## a-In–Ga–Zn–O with cation ratio In:Ga:Zn = 10:1:1, H atom (neighbours In at 1.73 Å (which has 3 O); nearest O at 2.56 and 3.03 Å) at an O vacancy holding one H (charge +1; as H on metal; the missing O was bonded to 4 In; nearest metals In at 2.0 Å, In at 2.5 Å, In at 2.6 Å, In at 3.4 Å and In at 4.2 Å)
HSE06 on r2SCAN geometries results
remark: such values missed their lab check, which had only other elements; a learned potential made the glass
²H quadrupole coupling C_Q (eQV_zz/h): 0.061 MHz
EFG asymmetry parameter η: 0.03

## regular Ge–Ge bond near the Ge(001)/GeO2 interface, 1.1 Å into the Ge from interface 1, total charge 0, reaction: Ge-Ge + HCl → Ge-Cl + H-Ge
RPBE + transition-state theory with a kT/h prefactor results
remark: one path at one site in one model; may include a change elsewhere in the stack; an end point may not be fully relaxed; the path dips below its end; not checked against measurements
log10 kr (s⁻¹, ZPE-corrected, T = 125 °C): 7.5
log10 kr (s⁻¹, ZPE-corrected, T = 400 °C): 9.9

## GaMe3 adsorbed on a free monolayer of MoSe2, undissociated, 0.66 molecules/nm²
r2SCAN+rVV10 results
net atoms-in-molecules (Bader) charge on the adsorbate: -0.04 e
E_vac(after adsorption) − E_vac(before adsorption): 0.09 eV

## interstitial O in the near-interface region of the HfO2/GaN(0001) system, 5.4 Å into the GaN from interface 2, the N face, (000-1), of GaN against HfO2, bonded to 4 Ga at charge +2, bonded to 2 Ga + 1 N at charge 0
HSE06 results
remark: one site in one model; a metastable level; includes a wider rearrangement of the stack; the defect moves or rebonds away from this site; this method missed its lab check
position of the vertical +2 → +1 level above the top of the valence band of GaN: 2.38 eV
ionic relaxation energy in charge state +1 after a vertical transition from charge state +2: 0.87 eV
position of the vertical +1 → +2 level above the top of the valence band of GaN: 0.66 eV
ionic relaxation energy in charge state +2 after a vertical transition from charge state +1: 0.85 eV
configuration coordinate displacement ΔQ for the +2/+1 transition: 2.4 amu^½ Å

## diffusion of the pair of substitutional P and a vacancy on Al sites along the (112)[1-10] symmetric tilt grain boundary in θ-CuAl2
RPBE results
remark: not checked against measurements; a path might leave an antisite behind; a lower path may exist
migration energy barrier in the [1-10] direction: 1.25 eV
minimum migration barrier over directions, relative to the bulk value: 0.24 eV
migration barrier in the easiest direction minus the bulk's, plus the segregation energy: -0.64 eV

## hexagonal La2O3, point defect Cu(La), charge -1, spin 1/2, about Cs symmetry, nucleus: La with 7 O at 2.34 to 2.94 Å, 5.01 Å from the atom with the most spin
r2SCAN on HSE06 geometries results
site spin magnetisation (Voronoi-cell integration): 0.004 electrons

## hydroxylated α-cristobalite SiO2(101) (single silanols, 4.9 OH/nm²), band of the Hf-O stretch of O bonded to C and Hf (the lower in wavenumber of 2 such; one mode per cell) at the reacting site after the step O-H* + Hf(OEt)4 → O-Hf(OEt)3* + EtOH, simulation cell of 1.6 nm²
PBEsol results
remark: not checked against measurements; the product may have lower forms; rough, from few k-points
IIR per cell (in-plane, x + y): 58 km/mol

## a-In–Ga–Zn–O with cation ratio In:Ga:Zn = 3:2:1, Ga atom (with a share of the trapped electrons; neighbours O at 1.88, 1.92, 1.93 and 2.19 Å; nearest metal In at 2.85 Å; 1.76 Å from the defect) at an O vacancy holding one H (charge -1; as H on metal; the missing O was bonded to 1 In, 1 Ga and 1 Zn; nearest metals In at 1.7 Å, Ga at 1.8 Å, Ga at 2.7 Å, Ga at 3.1 Å and In at 3.7 Å)
r²SCAN results
remark: a learned potential made the glass; metals trap two of the electrons, and in HSE06 such forms are almost never as stable as charge +1; includes a lasting rearrangement of the glass
additional s electron count in the atom's sphere compared with its defect-free value: 0.05

## heavily doped AlAs (F-43m) with 1.56% substitution of As by S ([S] = 3.4×10²⁰ cm⁻³), periodic neutral impurities, r2SCAN lattice of the undoped host, spin-orbit coupling neglected
HSE06 on r2SCAN geometries results
remark: this method missed its lab check
calculated doped-minus-undoped band gap difference using the host-like band edges: -0.024 eV

## initially bare monoclinic HfO2(-111), then modified (O replaced by 2 Br: 0.8 per nm²), recoil ejection of HfBr2 from the surface, kick along the outward normal to the group HfBr2 as a whole with ligands that it shared with its neighbours, which has 5 Hf-O and 3 Br-Hf bonds to the surface and whose Hf lies 1.98 Å below the highest atom, 1.31 nm² cell at 0 K
r²SCAN results
mean length of its Hf-O bonds to the surface before the kick: 2.12 Å
mean length of its Br-Hf bonds to the surface before the kick: 2.99 Å
mean internal Hf-Br bond length of the group before the kick: 2.91 Å
pre-recoil total Bader charge of the fragment: 1.26 e
Bader charge on the kicked Hf atom before the kick: 2.58 e
average QTAIM charge of the Hf atoms directly bonded to it before the impulse: 2.59 e

## bare MgO(100) surface, Si atom (bonded to 2 H and 2 I, and to O of the surface) of intact adsorbed SiH2I2, θ = 0.71 nm⁻²
PBEsol ΔSCF on r2SCAN+rVV10 geometries results
remark: not checked against measurements
Si 2p3/2 binding energy shift with respect to Si bound to 2 H and 2 I atoms in gaseous SiH2I2: -2.02 eV

## theta-Al2O3, point defect Hf(Al), Al sublattice position coordinated by 6 O atoms, mean separation 1.93 Å, total spin magnetization 1 μB (charge state 0), 0 μB (charge state -1)
HSE06 results
remark: such energies were too low in their lab check
vertical defect-to-conduction-band transition energy, initial charge -1: 2.48 eV
vertical emission energy for radiative hole capture at charge state -1: 4.09 eV